First-principles data

* MgAu2O4 [I41/amd]: r2SCAN+U heat of formation -0.99 eV/atom
* Mo₉Se₁₁ [P6₃/m]: r2SCAN heat of formation -0.57 eV/atom